ordered W0.5Mo0.5Te2 [P-6m2], ε_[1-100] = +0.8%, uniaxial / rVV10 / lattice constant a 3.617 Å / lattice constant c 14.22 Å / density 8.184 g/cm³ / mean distance to the nearest neighbour 2.767 Å / shortest distance from W to its first shell of neighbours 2.769 Å / longest distance from W to its first shell of neighbours 2.775 Å